DFT results

Formula; Symmetry; System; Method; Volume [A^3/atom]
Co3NiGe4; R3, no. 146; -0.8% (0001) biaxial strain; DFT-PBEsol; 11.9
Sr3Hf2TiO9; P4/mmm, no. 123; -; MACE-MPA-0 (machine-learned potential); 13.6
Sn2CS2; I4/mmm, no. 139; -; PBE+D3(BJ); 17.9
Cu7VAs4; C2/c; -; DFT-PBE; 15.7